Computed values

## RbLiThTe3 in Cmcm
r2SCAN+rVV10 results
m*h,b: 0.92 m0
effective mass of holes in the a direction: 1.9 m0
hole effective mass along the c axis: 2.9 m0

## Y₃Cu₂Si₄ in C2/m, No. 12
r2SCAN results
average atomic basin volume of yttrium from Bader analysis: 15.5 Å^3
average atomic basin volume of copper from Bader analysis: 17.6 Å^3
average atomic basin volume of silicon from Bader analysis: 21.6 Å^3

## Li2ZnSnS4 in Pc
r2SCAN results
incompressibility: 42 GPa

## TiFe₆Ga in P4/mmm, No. 123
r2SCAN results
imaginary part of the interband dielectric function at 0.5 eV: 69
imaginary part of the interband dielectric function at 0.75 eV: 57
imaginary part of the interband dielectric function at 1 eV: 45
imaginary part of the interband dielectric function at 1.25 eV: 38
imaginary part of the interband dielectric function at 1.5 eV: 33
imaginary part of the interband dielectric function at 2 eV: 23